| Formula | Symmetry | Case | Theory | Remark | Result |
|---|---|---|---|---|---|
| amorphous SiO₂ with 4.1×10¹⁴ OH/cm² | - | reaction [C2H3O2]* + Mo(C6H6)2 → [C2H3O2]Mo(C6H6)* + C6H6 at a full inhibitor layer of acetic acid (bound by AcOH + OH* → C2H3O2* + H2O; 3.4 per nm²), surface cell area 1.45 nm² | rev-vdW-DF2//r2SCAN+rVV10 | not checked against measurements; from a constrained structure, not a true saddle; one patch of a glass that a learned potential made; the slab has a lower form | activation barrier (from the adsorbed state) 1.96 eV |
| CH₂C(CH₂)NH₂* ⟶ CH₂C(CH₂)NH* + H* at the Ni-terminated (100) facet of δ-phase Ni₂Si (lattice constants b < a < c) | - | - | harmonic transition-state theory on RPBE//rev-vdW-DF2 | - | log10 of the forward rate constant in s⁻¹ (200 °C) 0.9; log10 of the forward rate constant in s⁻¹ (300 °C) 3.1; log10 of the forward rate constant in s⁻¹ (400 °C) 4.6; log10 of the backward rate constant in s⁻¹ (300 °C, per site at unit coverages) 6.2 |
| amorphous InGaZnO4 of low density (5.24 g/cm³) | - | Zn atom (bonded to 4 O; 3.02 Å from the defect) at an O vacancy holding one H (charge +1; as H on metal; the missing O was bonded to 2 Ga and 1 Zn; nearest metals Ga at 1.8 Å, Ga at 1.9 Å, Zn at 2.6 Å, Zn at 3.0 Å and Zn at 3.2 Å) | LAK on r2SCAN geometries | such values missed their lab check; a learned potential made the glass; the sign means little, as η is near 1 | quadrupole coupling C_Q of ⁶⁷Zn -18.9 MHz |
| gaseous Ge(dmamp)⁻ | - | triplet, rearranged, anion of: (1-dimethylamino-2-methyl-2-propoxo)germanium | ωB97X-D3(BJ) | - | Ge-O distance 1.903 Å; Ge-N distance 4.865 Å |
| bare (100) surface of MgO | - | etch step CH3F(g) → CH3 (on 1 O) + F (on 1 Mg) (CH3F breaking its C-F bond), cell area 1.41 nm² | r2SCAN+rVV10 | charges from the smooth valence density | Bader charge of the reacting Mg atom at the transition state 1.69 e; Bader charge of the reacting O atom at the transition state -1.43 e; Bader charge of the reacting C atom at the transition state 0.06 e; Bader charge of the reacting F atom at the transition state -0.72 e |
| Pbcn Hf₀.₅Zr₀.₅O₂ (111) slab in vacuum (5 cation layers) | - | indices in the a, b, c = 4.9, 5.7, 5.2 Å setting, Hf/Zr alternating plane by plane, after adsorption of 2 H₂O per side per 48 Å² cell | PBEsol on r2SCAN+rVV10 geometries | not checked against measurements; sensitive to the arrangement of H | magnitude of the difference between its faces' vacuum levels 0.16 eV |
| formation of surface-bound AlCl₂ and acac fragments from Al(acac)Cl₂ adsorbed on the Al/Ni-terminated (110) facet of NiAl | - | acac: acetylacetonate | RPBE//rev-vdW-DF2 | - | energy of the transition state relative to the gas-phase reactant 1.32 eV |
| elemental silicon | - | aluminum–nitrogen complex (AlSi–NSi), charge -1, spin 1/2, about Cs symmetry, nucleus: Si with 3 Si at 2.33 Å, with the most spin | DD-PBE0 on HSE06 geometries | the isotropic part lacks core polarization | isotropic ²⁹Si hyperfine coupling a -224 MHz; axial ²⁹Si hyperfine coupling b (A∥ = a + 2b) -53.8 MHz |
| gallium monoarsenide | - | arsenic–oxygen complex (AsGa–OAs), most favourable atomic arrangement for each defect charge | r2SCAN | - | relaxation volume (charge +1, Fermi level at the valence band top) -15.2 Å³; relaxation volume (charge +1, Fermi level at the conduction band bottom) 2.6 Å³; slope of the formation energy with tensile biaxial strain in the (001) plane (charge +1, Fermi level at the valence band top) 79 meV/%; slope of the formation energy with tensile strain under uniaxial stress along [110] (charge +1, Fermi level at the valence band top, minimum over orientations) -27 meV/%; slope of the formation energy with tensile strain under uniaxial stress along [110] (charge +1, Fermi level at the valence band top, maximum over orientations) 104 meV/% |
| gas-phase fragmentation of the ZrClBr⁻ anion to ZrCl⁻ and atomic bromine | - | - | ωB97M-V//ωB97X-D3(BJ) | not checked against measurements; a ground state's spin is unsure | dissociation energy at 0 K 5.09 eV |
| a-InZnO (In:Zn = 1:5) | - | Zn atom (neighbours O at 1.95, 2.01, 2.04 and 2.05 Å; nearest metal Zn at 2.78 Å; 2.26 Å from the defect) at an O vacancy holding one H (charge 0; as H on metal; the missing O was bonded to 1 In and 2 Zn; nearest metals In at 1.7 Å, Zn at 2.2 Å, Zn at 2.5 Å, Zn at 2.6 Å and Zn at 3.1 Å) | r2SCAN | a learned potential made the glass; this form is never the stable one in HSE06 | net s spin on the atom (in its PAW sphere) -0.001 electrons; net p spin on the atom (in its PAW sphere) -0.001 electrons; net d spin on the atom (in its PAW sphere) 0.003 electrons |
| C₂H₆* dissociation to 2 CH₃* on the Si termination of CoSi₂(111) | - | - | harmonic transition-state theory on rev-vdW-DF2 | this method missed its lab check on barriers; only an estimate, as no saddle converged | log10 of the forward rate constant in s⁻¹ (200 °C) -11.5; log10 of the forward rate constant in s⁻¹ (300 °C) -7.3; log10 of the forward rate constant in s⁻¹ (400 °C) -4.3; log10 of the backward rate constant in s⁻¹ (300 °C, per site at unit coverages) -8.7; log10 of the reaction probability per collision from the gas (300 °C) -19.5 |
| the reaction CHCO* → CH* + CO* on Mo(111) | - | - | optB88-vdW//rev-vdW-DF2 | not checked against measurements | reaction energy (each species adsorbed separately) 0.22 eV |
| platinum | Fm-3m, cubic | hydrogen in an interstitial position (Hᵢ), 1 bar H₂ atmosphere, in the absence of compound formation | r2SCAN+rVV10 on rescaled r2SCAN geometries | run without spin, though r2SCAN would give the crystal moments | log10 of the solubility in H atoms per host atom (100 °C) -9.9; log10 of the solubility in H atoms per host atom (400 °C) -6.6; log10 of the solubility in H atoms per host atom (800 °C) -4.9 |
| clean (110) facet of W | - | (dimethylamino)dimethyl(octyl)silane adsorbed, supercell area 1.48 nm², p_gas = 10 Pa | transition-state theory on optB88-vdW//r2SCAN+rVV10 | not checked against measurements; crowded by its periodic images | log10 of the equilibrium fractional coverage by the intact molecule, ignoring reactions (250 °C) 0.0 |
| the gas-phase reaction BF2(OH) → BF(OH) + F | - | - | ωB97M-V//PBE0-D3(BJ) | not checked against measurements | bond dissociation enthalpy at 298 K 707.7 kJ/mol; Gibbs energy of reaction at 298 K and 1 bar 666 kJ/mol; Gibbs energy of reaction at 500 K and 1 bar 636 kJ/mol; Gibbs energy of reaction at 700 K and 1 bar 607 kJ/mol |